Calculations on SnGeSi4 [C222] with GGA-PBEsol yield a relative energy vs. Imm2 ordering of -0.300 meV/atom.